CCSD(T)//ωB97X-D3(BJ) predicts that the gas-phase abstraction SiH2I2 + SiCl3 → SiH2I + SiCl3I (remark: the same calculation in ωB97M-V missed its lab check on activation energies; its basis overbinds saddles with such heavy atoms, so the barrier is probably too low) has an activation enthalpy at 298 K relative to the separated reactants on the doublet surface of 11.7 kJ mol⁻¹.

r2SCAN+rVV10 predicts that the band of the O-H stretch of weakly hydrogen-bonded OH bonded to Si (the higher in wavenumber of 2 such; 2 modes per cell) at the reacting site before the step O-H* + SiMe3(OMe) → O-SiMe2(OMe)* + CH4 on hydroxylated (101) face of α-cristobalite SiO2 with 4.9 OH nm⁻² present as single silanols (1.6 nm² surface cell) (remark: such values missed their lab check in r2SCAN+rVV10) has a harmonic band position averaged over modes with intensities as weights of 3773 cm^-1 and a harmonic band position after H → D exchange of 2748 cm^-1.